{"compound": "InI", "space_group": "Cmcm", "method": "PET-OMAD-S (machine-learned potential)", "ΔHf [eV atom⁻¹]": -0.55, "expt.": "formation enthalpy -116.3 kJ/mol (298 K)"}
{"compound": "ZnGeCSe", "space_group": "R3m, #160", "system": "(11-20) slab, 7.1 Å thin film", "method": "vdW-DF2", "electron affinity [eV]": 4.53}
{"compound": "Zr2Ti3Nb", "space_group": "P-6m2, #187", "method": "optB88-vdW", "calculated electronic band gap [eV]": 0.00}
{"compound": "SrZn4Cu", "space_group": "Cmmm, #65", "method": "PBEsol", "V/N [Å³ per atom]": 17.3}
{"compound": "Ni2TlS2", "space_group": "I4/mmm", "system": "(101) surface, 10.7 Å film", "method": "PBEsol", "specific surface energy [J m⁻²]": 0.51}
{"compound": "InGaAl2O6", "space_group": "Cm, #8", "system": "Ga_Al^× defect (4-fold site), 30-atom cell, μi = μi(pure element)", "method": "PBE", "E_f [eV]": 2.71}
{"compound": "S", "space_group": "Pm-3m, #221", "method": "PBEsol", "unit-cell parameter a [Å]": 2.538, "crystal density [g/cm3]": 3.256, "average nearest-neighbor distance [Å]": 2.538, "min. internuclear distance [Å]": 2.538, "expt.": "S (S8 molecular solid, Fddd): density 2.07 g/cm³ (298 K)"}
{"compound": "Ag2Cu2Al", "space_group": "I4mm, #107", "system": "V_Cu^× defect (8-fold site), supercell of 25 atoms", "method": "LAK", "electronic density of states near the Fermi level (within about 0.4 eV) [states/eV per atom]": 0.254}
{"compound": "AlIn2GaAs2P2", "space_group": "Cmm2, #35", "method": "r2SCAN", "crystal density [g/cm3]": 4.624, "average nearest-neighbor distance [Å]": 2.455, "unit-cell parameter a [Å]": 8.132, "cell length b [Å]": 8.184, "cell length c [Å]": 5.808, "average nearest-neighbor distance around As (CN = 4) [Å]": 2.534}
{"compound": "GaAl3As4", "space_group": "P-4m2, #115", "method": "r2SCAN+rVV10", "calculated max. energy gap near EF [eV]": 1.711, "calculated electronic gap between occupied and empty levels [eV]": 1.711, "expt.": "Ga0.25Al0.75As (alloy, F-43m): band gap 2.0 eV (300 K, indirect, Schottky barrier photoresponse)"}
{"compound": "ThReB4", "space_group": "Cmmm, #65", "system": "(010) slab, 14.3 Å thin film", "method": "r2SCAN", "electronic density of states near the Fermi level (within about 0.2 eV) [states/eV per atom]": 0.275}
{"compound": "BaAl2P2", "space_group": "P63/mmc, #194", "method": "PBE", "unit-cell parameter a [Å]": 3.982, "cell length c [Å]": 17.94, "crystal density [g/cm3]": 3.413, "average nearest-neighbor distance [Å]": 2.628, "min. internuclear distance [Å]": 2.480}
{"compound": "HgCdSeS", "space_group": "Pmm2, #25", "method": "MACE-MPA-0+D3(BJ) (machine-learned potential)", "V/N [Å³ per atom]": 27.5}
{"compound": "zinc-blende InAs", "method": "PBE", "remark": "doubtful", "polycrystalline longitudinal sound velocity [km/s]": 3.725, "shear sound speed (polycrystalline) [km/s]": 1.883, "ΘD (elastic) [K]": 203.1, "expt.": "longitudinal speed of sound 4.35 km/s, transverse speed of sound 2.35 km/s, Debye temperature 262 K (sphalerite, 0 K)"}
{"compound": "β-NaFeO2-type LiGaS2", "system": "(010) slab, 15.8 Å thin film", "method": "PBEsol", "specific surface energy [J m⁻²]": 0.53}
{"compound": "low-temperature Li3AsO4", "system": "Cl_O defect (site 3 of 3), on 1 of 16 sublattice sites", "method": "r2SCAN", "energy of substitution [eV]": 3.53}